We ran GGA-PBEsol on KCr2F7 [Cmmm, No. 65] (remark: not the ground state) and found that its lowest Γ-point phonon frequency excluding acoustic modes (imaginary reported as negative) is -246.1 cm⁻¹.